[WC] NiAgCu₂ (space group P2/m): density of states within about 0.2 eV of the Fermi energy = 0.518 states/eV per atom, average Fermi velocity = 5.028 10⁵ m/s
[PBEsol] ZrTi₂MoZn₂ (space group Cmmm), +1.5% [001] uniaxial strain: density of states within about 0.2 eV of the Fermi energy = 0.868 states/eV per atom, elastic strain energy = 1.131 meV per atom, longitudinal stress in uniaxial tension (+) or compression (−) = 1.327 GPa
[HSE06] Fe6CGe2 (space group P-62m) (remark: doubtful: the cell isn't fully relaxed): density of states within about 0.2 eV of the Fermi energy = 0.482 states/eV per atom, spin polarisation of the electronic states near the Fermi level = -46.09 %, largest atomic spin magnetic moment = 3.175 Bohr magnetons
[PBEsol] FeCo4Ga3 (space group R-3m), -3% biaxial strain in the (0001) plane: density of states within about 0.2 eV of the Fermi energy = 0.440 states/eV per atom, spin polarisation of the electronic states near the Fermi level = 46.97 %, largest atomic spin magnetic moment = 2.656 Bohr magnetons, elastic strain energy = 28.41 meV per atom, average in-plane stress (tensile positive) = -13.73 GPa
[LDA] TiCu₃ (space group Pm3̄m): density of states within about 0.2 eV of the Fermi energy = 1.608 states/eV per atom, average Fermi velocity = 2.036 10⁵ m/s, largest atomic spin magnetic moment = 0.000 Bohr magnetons
[r2SCAN] bcc Pb, +1% [001] uniaxial strain: density of states within about 0.2 eV of the Fermi energy = 0.569 states/eV per atom, average Fermi velocity = 13.60 10⁵ m/s, elastic strain energy = -0.354 meV per atom, longitudinal stress in uniaxial tension (+) or compression (−) = -0.349 GPa
[PBEsol] W2Pt4Ni3 (space group C2/m): density of states within about 0.2 eV of the Fermi energy = 0.465 states/eV per atom, Voigt–Reuss–Hill shear modulus = 124.1 GPa, E_VRH = 326.2 GPa, Poisson's ratio from the Hill-averaged bulk and shear moduli = 0.315, polycrystalline longitudinal elastic wave velocity vl = 5.041 km s⁻¹, vt (polycrystal) = 2.621 km s⁻¹
[TM] CoNi₂Ga (space group P4/mmm), under biaxial strain of -3% in the (001) plane, other dimensions fixed: density of states within about 0.2 eV of the Fermi energy = 0.931 states/eV per atom, average Fermi velocity = 2.199 10⁵ m/s, spin polarisation of the electronic states near the Fermi level = -73.86 %, largest atomic spin magnetic moment = 1.317 Bohr magnetons, elastic strain energy = 30.68 meV per atom, average in-plane stress (tensile positive) = -12.84 GPa
[vdW-DF2] Co2Se3 (space group P21/m), +0.5% uniaxial strain along [001]: density of states within about 0.2 eV of the Fermi energy = 0.534 states/eV per atom
[WC] TiIr (space group P4/mmm), -0.8% uniaxial strain along [001]: density of states within about 0.2 eV of the Fermi energy = 0.990 states/eV per atom, average Fermi velocity = 4.252 10⁵ m/s, longitudinal stress in uniaxial tension (+) or compression (−) = -1.916 GPa
[LDA] Mg₅NiIn (space group P4/mmm): density of states within about 0.2 eV of the Fermi energy = 0.398 states/eV per atom
[PBEsol+SOC] Hf₅Os₄Co (space group P4/mmm), -1.5% biaxial strain parallel to (001) (remark: doubtful): density of states within about 0.2 eV of the Fermi energy = 0.459 states/eV per atom
[HSE06] Ta₆PdPt (space group Pm3̄): density of states within about 0.2 eV of the Fermi energy = 0.705 states/eV per atom
[r²SCAN+rVV10] SnZrS₃Te (space group P3m1): density of states within about 0.2 eV of the Fermi energy = 0.243 states/eV per atom
[HISS] HfTiPd₂Ge₄ (space group P4mm): density of states within about 0.2 eV of the Fermi energy = 0.442 states/eV per atom, Voigt–Reuss–Hill shear modulus = 67.00 GPa, E_VRH = 172.6 GPa, C11 = 208.0 GPa, C12 = 109.1 GPa, C13 = 94.50 GPa
[PBEsol+SOC] La₃FeIn (space group Pm3̄m): density of states within about 0.2 eV of the Fermi energy = 0.816 states/eV per atom
[PBEsol] Cd₇Al₃ (space group C2/m) (remark: doubtful: the k-mesh, or the interpolation on it, may be too coarse): density of states within about 0.2 eV of the Fermi energy = 0.337 states/eV per atom
[SCAN] rock-salt HgTe (space group Fm-3m), at 4 GPa: density of states within about 0.2 eV of the Fermi energy = 0.523 states/eV per atom, average Fermi velocity = 9.413 10⁵ m/s
[PBEsol] PtPd₃Ga₄ (space group R3): density of states within about 0.2 eV of the Fermi energy = 0.241 states/eV per atom
[r2SCAN] Sc₃MnPd₄ (space group P4/mmm): density of states within about 0.2 eV of the Fermi energy = 0.561 states/eV per atom, spin polarisation of the electronic states near the Fermi level = 1.90 %, largest atomic spin magnetic moment = 3.881 Bohr magnetons
[PBEsol] VMn₂Ge (space group P4/mmm): density of states within about 0.2 eV of the Fermi energy = 0.724 states/eV per atom, average Fermi velocity = 2.297 10⁵ m/s, spin polarisation of the electronic states near the Fermi level = -74.13 %, largest atomic spin magnetic moment = 0.661 Bohr magnetons
[HISS] NpAs (space group Fm-3m): density of states within about 0.2 eV of the Fermi energy = 0.637 states/eV per atom, spin polarisation of the electronic states near the Fermi level = 61.59 %, largest atomic spin magnetic moment = 3.311 Bohr magnetons; vs expt.: ordered moment 2.5 μB (NaCl type, for Np)
[LDA] Y₂ZrIr₃ (space group P4/mmm), +2% biaxial strain parallel to (001) (remark: doubtful): density of states within about 0.2 eV of the Fermi energy = 0.649 states/eV per atom
[PBEsol] Sc₄SnSiS₂ (space group I4̄m2): density of states within about 0.2 eV of the Fermi energy = 0.257 states/eV per atom